DFT results

With r2SCAN, we obtain for ScNbPt6 in P4/mmm an interband ε_2 at 0.5 eV of 21, an interband ε_2 at 0.75 eV of 27, an interband ε_2 at 1 eV of 33, an interband ε_2 at 1.25 eV of 30, an interband ε_2 at 1.5 eV of 29 and an interband ε_2 at 2 eV of 41.

Calculations on Hf2AuC in R-3m with r2SCAN yield an interband ε_2 at 3 eV of 8.1 and an interband ε_2 at 5 eV of 6.9.

With r2SCAN, we obtain for HfCuZn11 in C2/m an interband ε_2 at 0.5 eV of 74, an interband ε_2 at 0.75 eV of 56, an interband ε_2 at 1 eV of 44, an interband ε_2 at 1.25 eV of 30, an interband ε_2 at 1.5 eV of 24 and an interband ε_2 at 2 eV of 24.

Calculations on Sc4MgPdGa2 in R-3m with r2SCAN yield an interband ε_2 at 0.5 eV of 61, an interband ε_2 at 0.75 eV of 33, an interband ε_2 at 1 eV of 25, an interband ε_2 at 1.25 eV of 24, an interband ε_2 at 1.5 eV of 22 and an interband ε_2 at 2 eV of 20.

With r2SCAN, we obtain for Zr4Rh2N in Fd-3m an interband ε_2 at 3 eV of 17 and an interband ε_2 at 5 eV of 8.5.

With r2SCAN, we obtain for Sc3RuAl3Ge2 in P-62m an interband ε_2 at 3 eV of 21 and an interband ε_2 at 5 eV of 11.

Calculations on AgGaSn2 in P4/mmm with r2SCAN yield an interband ε_2 at 0.5 eV of 101, an interband ε_2 at 0.75 eV of 87, an interband ε_2 at 1 eV of 55, an interband ε_2 at 1.25 eV of 50, an interband ε_2 at 1.5 eV of 42 and an interband ε_2 at 2 eV of 31.

With r2SCAN, we obtain for Sr2InSn5 in Immm an interband ε_2 at 3 eV of 6.9 and an interband ε_2 at 5 eV of 5.2.

Calculations on Pt3Zn2Ga in P-3m1 with r2SCAN yield an interband ε_2 at 3 eV of 8.2 and an interband ε_2 at 5 eV of 5.9.

With r2SCAN, we obtain for MoNi3Zn2 in P4/mmm an interband ε_2 at 3 eV of 15 and an interband ε_2 at 5 eV of 9.4.

With r2SCAN, we obtain for Mg3Rh4B2 in P2/m an interband ε_2 at 3 eV of 9.8 and an interband ε_2 at 5 eV of 6.4.

Calculations on PdPt2Zn3 in P4/mmm with r2SCAN yield an interband ε_2 at 0.5 eV of 21, an interband ε_2 at 0.75 eV of 19, an interband ε_2 at 1 eV of 12, an interband ε_2 at 1.25 eV of 12, an interband ε_2 at 1.5 eV of 12 and an interband ε_2 at 2 eV of 13.

With r2SCAN, we obtain for LaZrCu2 in P4/mmm an interband ε_2 at 0.5 eV of 44, an interband ε_2 at 0.75 eV of 40, an interband ε_2 at 1 eV of 27, an interband ε_2 at 1.25 eV of 20, an interband ε_2 at 1.5 eV of 17 and an interband ε_2 at 2 eV of 15.

Calculations on YMg2Ir in Cmcm with r2SCAN yield an interband ε_2 at 0.5 eV of 57, an interband ε_2 at 0.75 eV of 40, an interband ε_2 at 1 eV of 29, an interband ε_2 at 1.25 eV of 20, an interband ε_2 at 1.5 eV of 18 and an interband ε_2 at 2 eV of 14.

With r2SCAN, we obtain for MgPt3Cu2 in Cmmm an interband ε_2 at 3 eV of 13 and an interband ε_2 at 5 eV of 5.6.

Calculations on NbNi15Si4 in P4/mmm with r2SCAN yield an interband ε_2 at 0.5 eV of 27, an interband ε_2 at 0.75 eV of 50, an interband ε_2 at 1 eV of 55, an interband ε_2 at 1.25 eV of 63, an interband ε_2 at 1.5 eV of 52 and an interband ε_2 at 2 eV of 31.